{"compound": "Sc4Te4Se", "space_group": "C2/m, #12", "method": "DFT-HSE06", "calculated bandgap energy [eV]": 0.00}
{"compound": "Y3NiZn2Al3(10-10) surface", "space_group": "P-62m, #189", "system": "6.0 Å film", "method": "DFT-PBEsol", "calculated bandgap energy [eV]": 0.00}